Relaxed structures from a DFT study of NH3 adsorbed on Ru(10-15) precovered with 2.4 Me-amd per nm²

They can include metastable forms and reference structures, such as a clean host or a free molecule. Learned potentials proposed many of the starting structures, and made any amorphous part.

A slab (C16H39N9Ru100), relaxed in rev-vdW-DF2 with the first 50 atoms held:
164
Lattice="14.2115 0 0 -6.4626 11.9131 0 0 0 25" pbc="T T F"
Ru 7.378 0.919 6
Ru 6.086 3.301 6
Ru 4.793 5.684 6
Ru 3.501 8.067 6
Ru 2.208 10.449 6
Ru 0.273 0.148 6.134
Ru -1.02 2.53 6.134
Ru -2.312 4.913 6.134
Ru -3.605 7.296 6.134
Ru -4.897 9.678 6.134
Ru 4.793 1.058 6.803
Ru 3.501 3.441 6.803
Ru 2.208 5.824 6.803
Ru 0.916 8.206 6.803
Ru -0.377 10.589 6.803
Ru 11.899 0.287 6.937
Ru 10.607 2.67 6.937
Ru 9.314 5.053 6.937
Ru 8.022 7.435 6.937
Ru 6.729 9.818 6.937
Ru 2.208 1.198 7.607
Ru 0.916 3.581 7.607
Ru -0.377 5.963 7.607
Ru -1.669 8.346 7.607
Ru -2.962 10.729 7.607
Ru 9.314 0.427 7.741
Ru 8.022 2.81 7.741
Ru 6.729 5.192 7.741
Ru 5.437 7.575 7.741
Ru 4.144 9.957 7.741
Ru -0.377 1.338 8.411
Ru -1.669 3.72 8.411
Ru -2.962 6.103 8.411
Ru -4.254 8.485 8.411
Ru -5.547 10.868 8.411
Ru 6.729 0.567 8.544
Ru 5.437 2.949 8.544
Ru 4.144 5.332 8.544
Ru 2.852 7.714 8.544
Ru 1.559 10.097 8.544
Ru 11.25 1.477 9.214
Ru 9.957 3.86 9.214
Ru 8.665 6.242 9.214
Ru 7.372 8.625 9.214
Ru 6.08 11.008 9.214
Ru 4.144 0.706 9.348
Ru 2.852 3.089 9.348
Ru 1.559 5.471 9.348
Ru 0.267 7.854 9.348
Ru -1.026 10.237 9.348
Ru 8.671 1.622 10.021
Ru 7.376 4.002 10.015
Ru 6.091 6.383 10.014
Ru 4.786 8.767 10.015
Ru 3.494 11.15 10.02
Ru 1.57 0.852 10.124
Ru 0.278 3.23 10.128
Ru -1.01 5.615 10.126
Ru -2.309 8 10.126
Ru -3.597 10.378 10.124
Ru 6.083 1.762 10.759
Ru 4.786 4.141 10.784
Ru 3.504 6.529 10.768
Ru 2.195 8.904 10.766
Ru 0.908 11.294 10.78
Ru 13.183 0.973 10.927
Ru 11.879 3.363 10.937
Ru 10.597 5.756 10.922
Ru 9.294 8.145 10.956
Ru 8.006 10.508 10.956
Ru 0.908 6.658 11.639
Ru 10.575 1.112 11.739
Ru 3.479 1.881 11.655
Ru 9.285 3.506 11.739
Ru 2.182 4.277 11.651
Ru 8.011 5.889 11.723
Ru 6.702 8.265 11.702
Ru -0.39 9.034 11.651
Ru 5.402 10.641 11.725
Ru -1.684 11.41 11.655
Ru 0.873 2.005 12.341
Ru -1.708 6.8 12.317
Ru -2.999 9.178 12.343
Ru -4.292 11.538 12.346
Ru -0.426 4.401 12.387
Ru 7.967 1.263 12.466
Ru 6.664 3.611 12.479
Ru 5.386 6.002 12.465
Ru 4.058 8.401 12.471
Ru 2.791 10.743 12.468
Ru 12.545 2.156 13.078
Ru 11.196 4.58 13.123
Ru 7.46 11.743 13.117
Ru 4.191 3.82 13.212
Ru 10.086 6.979 13.152
Ru 8.648 9.354 13.152
Ru 5.432 1.408 13.278
Ru 2.928 6.189 13.294
Ru 1.566 8.512 13.297
Ru 0.312 10.995 13.294
N 0.039 4.765 14.511
H 0.302 5.755 14.61
H 7.889 6.971 14.748
H 0.839 4.179 14.773
N 7.427 9.02 14.811
H 6.164 7.305 14.937
N 6.72 11.229 14.939
H 10.447 2.485 14.955
H -0.793 8.703 15.018
H -0.772 4.557 15.104
N 10.629 4.56 15.103
N 10.374 6.859 15.204
C 7.176 7.64 15.239
N 1.134 7.928 15.228
H 2.514 10.479 15.242
H 11.32 0.285 15.326
N 5.373 1.086 15.296
H 12.77 1.337 15.276
H -3.404 8.898 15.335
C 6.622 9.954 15.34
N 0.709 11.538 15.267
H 3.462 1.916 15.369
N 2.898 6.423 15.358
H 4.569 5.184 15.544
C 12.388 0.342 15.598
C 10.299 3.269 15.71
C 10.39 5.674 15.82
C -0.128 8.37 15.826
H 4.844 8.867 15.791
C 6.362 0.453 15.942
C 1.949 11.128 15.925
H 9.236 3.225 16.013
C 1.964 7.166 15.967
C -3.734 8.085 15.998
C 4.297 1.719 16.056
H 9.045 0.088 16.171
C 3.854 5.704 16.199
H 7.281 7.523 16.335
C 5.549 9.535 16.318
H -0.631 7.543 16.361
H 9.507 8.395 16.423
H 4.609 2.682 16.501
H -0.005 9.217 16.525
H 10.929 3.041 16.591
H 12.496 0.319 16.699
H 4.978 10.385 16.701
H 3.359 4.95 16.839
H -3.001 7.984 16.816
H 3.918 1.06 16.858
H 4.431 6.386 16.853
H 1.767 10.562 16.858
H 5.961 8.976 17.171
C 10.11 5.55 17.299
C 6.611 0.698 17.411
H 7.611 1.14 17.549
H 9.21 4.934 17.453
C 1.832 7.123 17.47
H 5.878 1.383 17.845
H 10.936 5.047 17.828
H 1.469 6.138 17.811
H 9.935 6.522 17.768
H 1.144 7.888 17.841
H 2.811 7.281 17.945
H 0.133 11.672 17.986

A slab (C16H39N9Ru100), relaxed in rev-vdW-DF2 with the first 50 atoms held:
164
Lattice="14.2115 0 0 -6.4626 11.9131 0 0 0 25" pbc="T T F"
Ru 7.378 0.919 6
Ru 6.086 3.301 6
Ru 4.793 5.684 6
Ru 3.501 8.067 6
Ru 2.208 10.449 6
Ru 0.273 0.148 6.134
Ru -1.02 2.53 6.134
Ru -2.312 4.913 6.134
Ru -3.605 7.296 6.134
Ru -4.897 9.678 6.134
Ru 4.793 1.058 6.803
Ru 3.501 3.441 6.803
Ru 2.208 5.824 6.803
Ru 0.916 8.206 6.803
Ru -0.377 10.589 6.803
Ru 11.899 0.287 6.937
Ru 10.607 2.67 6.937
Ru 9.314 5.053 6.937
Ru 8.022 7.435 6.937
Ru 6.729 9.818 6.937
Ru 2.208 1.198 7.607
Ru 0.916 3.581 7.607
Ru -0.377 5.963 7.607
Ru -1.669 8.346 7.607
Ru -2.962 10.729 7.607
Ru 9.314 0.427 7.741
Ru 8.022 2.81 7.741
Ru 6.729 5.192 7.741
Ru 5.437 7.575 7.741
Ru 4.144 9.957 7.741
Ru -0.377 1.338 8.411
Ru -1.669 3.72 8.411
Ru -2.962 6.103 8.411
Ru -4.254 8.485 8.411
Ru -5.547 10.868 8.411
Ru 6.729 0.567 8.544
Ru 5.437 2.949 8.544
Ru 4.144 5.332 8.544
Ru 2.852 7.714 8.544
Ru 1.559 10.097 8.544
Ru 11.25 1.477 9.214
Ru 9.957 3.86 9.214
Ru 8.665 6.242 9.214
Ru 7.372 8.625 9.214
Ru 6.08 11.008 9.214
Ru 4.144 0.706 9.348
Ru 2.852 3.089 9.348
Ru 1.559 5.471 9.348
Ru 0.267 7.854 9.348
Ru -1.026 10.237 9.348
Ru 8.671 1.622 10.021
Ru 7.377 4.002 10.015
Ru 6.091 6.383 10.013
Ru 4.786 8.767 10.015
Ru 3.494 11.15 10.02
Ru 1.57 0.852 10.124
Ru 0.278 3.23 10.128
Ru -1.01 5.615 10.126
Ru -2.309 8 10.126
Ru -3.597 10.379 10.124
Ru 6.084 1.762 10.76
Ru 4.786 4.141 10.784
Ru 3.504 6.529 10.769
Ru 2.195 8.904 10.766
Ru 0.908 11.294 10.781
Ru 13.183 0.973 10.927
Ru 11.879 3.362 10.937
Ru 10.597 5.756 10.921
Ru 9.294 8.145 10.955
Ru 8.006 10.508 10.955
Ru 0.908 6.658 11.639
Ru 10.575 1.112 11.74
Ru 3.479 1.881 11.655
Ru 9.286 3.507 11.74
Ru 2.182 4.276 11.651
Ru 8.011 5.889 11.723
Ru 6.703 8.265 11.702
Ru -0.39 9.034 11.651
Ru 5.403 10.641 11.726
Ru -1.684 11.41 11.655
Ru 0.872 2.005 12.341
Ru -1.707 6.8 12.317
Ru -2.998 9.179 12.342
Ru -4.292 11.538 12.345
Ru -0.426 4.402 12.387
Ru 7.968 1.264 12.465
Ru 6.665 3.612 12.479
Ru 5.387 6.002 12.465
Ru 4.059 8.401 12.471
Ru 2.792 10.743 12.467
Ru 12.546 2.156 13.078
Ru 11.195 4.58 13.123
Ru 10.084 6.978 13.15
Ru 7.46 11.742 13.118
Ru 4.191 3.819 13.212
Ru 8.65 9.354 13.151
Ru 5.433 1.408 13.277
Ru 2.928 6.189 13.294
Ru 1.566 8.511 13.297
Ru 0.313 10.996 13.294
N 0.038 4.771 14.511
H 0.308 5.759 14.607
H 0.832 4.18 14.778
H 7.914 6.968 14.762
N 7.436 9.014 14.811
H 6.184 7.29 14.926
N 6.727 11.223 14.941
H 10.483 2.508 14.967
H -0.786 8.709 15.027
H -0.777 4.572 15.101
N 10.678 4.579 15.12
N 10.403 6.877 15.197
C 7.19 7.634 15.241
N 1.143 7.933 15.231
H 2.527 10.478 15.227
H 11.334 0.289 15.337
N 5.397 1.102 15.299
H 12.792 1.33 15.292
H -3.399 8.922 15.326
C 6.629 9.947 15.341
N 0.727 11.546 15.262
H 3.497 1.953 15.39
N 2.905 6.426 15.358
H 4.577 5.189 15.541
C 12.404 0.337 15.608
C 10.398 3.283 15.742
C 10.456 5.701 15.829
C -0.116 8.38 15.834
H 4.863 8.842 15.795
C 6.392 0.472 15.939
C 1.971 11.134 15.911
C 1.975 7.174 15.968
C -3.713 8.103 15.989
H 9.072 0.093 16.147
C 4.339 1.754 16.068
H 9.364 3.233 16.13
C 3.864 5.709 16.197
H 7.279 7.522 16.339
C 5.556 9.527 16.318
H -0.616 7.556 16.376
H 9.526 8.398 16.42
H 4.668 2.718 16.498
H 0.012 9.232 16.526
H 11.101 3.042 16.562
H 12.512 0.303 16.709
H 4.972 10.374 16.685
H 3.371 4.955 16.838
H 4.442 6.391 16.848
H -2.977 8.011 16.806
H 1.794 10.574 16.849
H 3.964 1.107 16.881
H 5.97 8.985 17.181
C 10.293 5.644 17.331
C 6.663 0.732 17.401
H 7.663 1.181 17.518
C 1.855 7.139 17.473
H 9.866 4.688 17.652
H 9.642 6.45 17.691
H 5.934 1.418 17.841
H -2.943 5.755 17.836
H 1.512 6.152 17.825
H 1.159 7.897 17.844
H 2.836 7.317 17.938
H 0.2 11.712 17.986

A slab (C16H39N9Ru100), relaxed in rev-vdW-DF2 with the first 50 atoms held:
164
Lattice="14.2115 0 0 -6.4626 11.9131 0 0 0 25" pbc="T T F"
Ru 7.378 0.919 6
Ru 6.086 3.301 6
Ru 4.793 5.684 6
Ru 3.501 8.067 6
Ru 2.208 10.449 6
Ru 0.273 0.148 6.134
Ru -1.02 2.53 6.134
Ru -2.312 4.913 6.134
Ru -3.605 7.296 6.134
Ru -4.897 9.678 6.134
Ru 4.793 1.058 6.803
Ru 3.501 3.441 6.803
Ru 2.208 5.824 6.803
Ru 0.916 8.206 6.803
Ru -0.377 10.589 6.803
Ru 11.899 0.287 6.937
Ru 10.607 2.67 6.937
Ru 9.314 5.053 6.937
Ru 8.022 7.435 6.937
Ru 6.729 9.818 6.937
Ru 2.208 1.198 7.607
Ru 0.916 3.581 7.607
Ru -0.377 5.963 7.607
Ru -1.669 8.346 7.607
Ru -2.962 10.729 7.607
Ru 9.314 0.427 7.741
Ru 8.022 2.81 7.741
Ru 6.729 5.192 7.741
Ru 5.437 7.575 7.741
Ru 4.144 9.957 7.741
Ru -0.377 1.338 8.411
Ru -1.669 3.72 8.411
Ru -2.962 6.103 8.411
Ru -4.254 8.485 8.411
Ru -5.547 10.868 8.411
Ru 6.729 0.567 8.544
Ru 5.437 2.949 8.544
Ru 4.144 5.332 8.544
Ru 2.852 7.714 8.544
Ru 1.559 10.097 8.544
Ru 11.25 1.477 9.214
Ru 9.957 3.86 9.214
Ru 8.665 6.242 9.214
Ru 7.372 8.625 9.214
Ru 6.08 11.008 9.214
Ru 4.144 0.706 9.348
Ru 2.852 3.089 9.348
Ru 1.559 5.471 9.348
Ru 0.267 7.854 9.348
Ru -1.026 10.237 9.348
Ru 8.677 1.624 10.027
Ru 7.376 4.006 10.021
Ru 6.086 6.38 10.02
Ru 4.786 8.767 10.017
Ru 3.497 11.15 10.021
Ru 1.572 0.845 10.115
Ru 0.277 3.234 10.119
Ru -1.012 5.614 10.118
Ru -2.309 8.001 10.122
Ru -3.595 10.379 10.127
Ru 6.08 1.761 10.778
Ru 4.774 4.134 10.79
Ru 3.501 6.526 10.769
Ru 2.196 8.902 10.762
Ru 0.909 11.292 10.783
Ru 13.182 0.974 10.931
Ru 11.882 3.374 10.946
Ru 10.598 5.752 10.941
Ru 9.295 8.144 10.958
Ru 8.006 10.509 10.956
Ru 3.481 1.881 11.649
Ru 2.191 4.274 11.638
Ru 0.899 6.654 11.646
Ru 10.584 1.115 11.732
Ru 9.293 3.509 11.729
Ru 8.007 5.885 11.723
Ru 6.703 8.27 11.699
Ru -0.393 9.039 11.652
Ru 5.405 10.642 11.725
Ru -1.681 11.414 11.663
Ru 0.861 2.013 12.325
Ru -0.411 4.402 12.343
Ru -1.689 6.779 12.326
Ru -2.999 9.174 12.344
Ru -4.29 11.54 12.347
Ru 7.99 1.263 12.458
Ru 6.655 3.638 12.471
Ru 5.36 5.986 12.476
Ru 4.057 8.391 12.473
Ru 2.805 10.743 12.461
Ru 12.585 2.202 13.082
Ru 11.29 4.61 13.139
Ru 7.463 11.75 13.118
Ru 10.092 6.982 13.154
Ru 8.646 9.359 13.153
Ru 5.497 1.407 13.287
Ru 4.166 3.8 13.272
Ru 2.893 6.217 13.305
Ru 1.551 8.523 13.282
Ru 0.324 10.987 13.287
H 1.83 3.447 14.585
H 7.838 6.98 14.724
H 2.717 2.071 14.814
H 10.327 2.449 14.845
H -0.941 8.64 14.815
N 7.424 9.038 14.813
N 2.761 3.097 14.859
H 6.12 7.356 14.906
N 6.748 11.258 14.954
N 10.54 4.516 15.05
H 2.545 10.222 15.127
N 10.298 6.814 15.206
C 7.138 7.659 15.22
N 0.976 7.881 15.153
N 0.87 11.479 15.243
H 12.826 1.372 15.301
N 6.005 1.485 15.311
H 11.369 0.334 15.386
H 5.322 3.453 15.371
N 2.805 6.473 15.36
H -3.542 8.861 15.388
C 6.643 9.984 15.358
C 12.444 0.382 15.632
C 10.226 3.212 15.628
H 4.633 5.515 15.639
C -0.347 8.256 15.655
H 2.955 3.387 15.823
C 10.306 5.611 15.791
H 4.848 8.94 15.838
C 6.813 0.602 15.914
C 1.766 7.119 15.917
C 2.006 10.81 15.884
H 9.18 3.17 15.988
C -3.828 8.019 16.033
C 5.676 2.684 16.076
H -0.878 7.38 16.066
C 3.827 5.938 16.252
H 7.23 7.522 16.315
H 2.717 11.539 16.312
H -0.304 9.051 16.424
C 5.585 9.581 16.357
H 10.9 2.952 16.467
H 9.418 8.283 16.497
H 6.554 3.113 16.59
H 12.578 0.356 16.729
H 1.698 10.109 16.682
H 4.884 2.506 16.83
H -3.068 7.917 16.827
H 5.048 10.44 16.768
H 3.441 5.146 16.924
H 4.265 6.723 16.897
H 6.003 8.997 17.19
C 10.022 5.451 17.265
C 7.154 0.783 17.38
H 9.07 4.912 17.401
C 1.519 6.976 17.4
H 8.027 1.445 17.514
H 1.348 5.922 17.672
H 0.656 7.56 17.732
H 10.802 4.854 17.761
H 9.937 6.413 17.777
H 6.315 1.229 17.926
H 0.931 11.736 17.851
H 2.399 7.315 17.968

A slab (C16H39N9Ru100), relaxed in rev-vdW-DF2 with the first 50 atoms held:
164
Lattice="14.2115 0 0 -6.4626 11.9131 0 0 0 25" pbc="T T F"
Ru 7.378 0.919 6
Ru 6.086 3.301 6
Ru 4.793 5.684 6
Ru 3.501 8.067 6
Ru 2.208 10.449 6
Ru 0.273 0.148 6.134
Ru -1.02 2.53 6.134
Ru -2.312 4.913 6.134
Ru -3.605 7.296 6.134
Ru -4.897 9.678 6.134
Ru 4.793 1.058 6.803
Ru 3.501 3.441 6.803
Ru 2.208 5.824 6.803
Ru 0.916 8.206 6.803
Ru -0.377 10.589 6.803
Ru 11.899 0.287 6.937
Ru 10.607 2.67 6.937
Ru 9.314 5.053 6.937
Ru 8.022 7.435 6.937
Ru 6.729 9.818 6.937
Ru 2.208 1.198 7.607
Ru 0.916 3.581 7.607
Ru -0.377 5.963 7.607
Ru -1.669 8.346 7.607
Ru -2.962 10.729 7.607
Ru 9.314 0.427 7.741
Ru 8.022 2.81 7.741
Ru 6.729 5.192 7.741
Ru 5.437 7.575 7.741
Ru 4.144 9.957 7.741
Ru -0.377 1.338 8.411
Ru -1.669 3.72 8.411
Ru -2.962 6.103 8.411
Ru -4.254 8.485 8.411
Ru -5.547 10.868 8.411
Ru 6.729 0.567 8.544
Ru 5.437 2.949 8.544
Ru 4.144 5.332 8.544
Ru 2.852 7.714 8.544
Ru 1.559 10.097 8.544
Ru 11.25 1.477 9.214
Ru 9.957 3.86 9.214
Ru 8.665 6.242 9.214
Ru 7.372 8.625 9.214
Ru 6.08 11.008 9.214
Ru 4.144 0.706 9.348
Ru 2.852 3.089 9.348
Ru 1.559 5.471 9.348
Ru 0.267 7.854 9.348
Ru -1.026 10.237 9.348
Ru 8.667 1.624 10.017
Ru 7.374 3.999 10.024
Ru 6.086 6.386 10.027
Ru 4.793 8.768 10.024
Ru 3.5 11.148 10.018
Ru 1.568 0.857 10.123
Ru 0.276 3.23 10.125
Ru -1.013 5.617 10.116
Ru -2.309 8.006 10.124
Ru -3.606 10.376 10.114
Ru 6.084 1.762 10.766
Ru 4.784 4.139 10.775
Ru 3.497 6.524 10.779
Ru 2.205 8.906 10.761
Ru 0.911 11.293 10.784
Ru 11.889 3.358 10.948
Ru 10.594 5.744 10.939
Ru 9.306 8.117 10.942
Ru 8.005 10.515 10.94
Ru 13.177 0.981 10.959
Ru 3.484 1.895 11.649
Ru 2.193 4.271 11.648
Ru -1.697 11.423 11.649
Ru 10.576 1.118 11.707
Ru 9.298 3.501 11.727
Ru 7.992 5.872 11.726
Ru 0.901 6.653 11.654
Ru 6.713 8.268 11.73
Ru -0.39 9.033 11.652
Ru 5.412 10.639 11.723
Ru -0.405 4.402 12.333
Ru -1.7 6.809 12.325
Ru -3 9.161 12.335
Ru -4.28 11.584 12.322
Ru 0.842 1.997 12.355
Ru 7.95 1.243 12.482
Ru 6.635 3.609 12.489
Ru 5.375 5.979 12.471
Ru 4.08 8.401 12.471
Ru 2.784 10.757 12.479
Ru 12.569 2.215 13.132
Ru 11.354 4.657 13.138
Ru 9.991 6.927 13.131
Ru 8.769 9.406 13.136
Ru 0.32 10.967 13.214
Ru 7.419 11.678 13.154
Ru 5.463 1.41 13.297
Ru 4.149 3.759 13.302
Ru 2.896 6.228 13.293
Ru 1.56 8.561 13.29
H 10.54 1.3 14.579
H 7.538 7.008 14.781
H 4.962 11.127 14.825
N 11.321 1.894 14.898
H 1.801 4.372 14.934
N 9.496 6.324 15.044
N 7.029 10.884 15.049
N 3.422 3.054 15.107
H -3.067 9.652 15.102
H 10.924 2.796 15.19
N 11.351 4.95 15.209
N -5.141 9.829 15.152
N 5.035 1.387 15.293
H 4.982 5.592 15.326
N 3.199 6.686 15.296
N 1.409 8.158 15.292
H -0.493 9.008 15.294
H -1.019 3.975 15.4
H 1.357 2.768 15.543
C 2.133 3.556 15.587
C 8.186 6.668 15.601
C 5.679 10.82 15.598
H 6.737 0.251 15.685
H 11.79 1.439 15.685
C 3.962 2.028 15.782
C 10.368 5.647 15.801
C -3.881 9.583 15.843
C 8.018 10.335 15.785
H 5.41 9.783 15.876
C -1.678 4.612 16.005
C 4.369 6.187 16.016
C 2.35 7.477 15.964
C 0.289 8.748 16.022
H 7.708 5.787 16.065
C 5.767 0.464 16.159
H -1.106 5.521 16.27
H 8.242 7.484 16.345
H -3.836 8.569 16.277
H -1.227 11.416 16.287
H 4.994 7.016 16.4
H 5.544 11.453 16.5
H 2.193 3.943 16.622
H 0.577 9.67 16.56
H -3.688 10.328 16.634
H -0.151 8.036 16.745
H 2.272 1.25 16.845
H -1.926 4.076 16.941
H 4.093 5.536 16.866
C 3.305 1.568 17.063
H 5.967 0.898 17.155
C 10.282 5.681 17.309
C 7.873 10.265 17.285
H 3.829 0.726 17.522
C 2.49 7.615 17.461
H 7.077 9.548 17.549
H 10.238 4.665 17.734
H -3.03 6.165 17.724
H 9.407 6.237 17.656
H 3.491 8.003 17.709
H 7.582 11.24 17.707
H 3.24 2.383 17.8
H 8.796 9.93 17.771
H 1.75 8.298 17.885
H 2.394 6.639 17.963
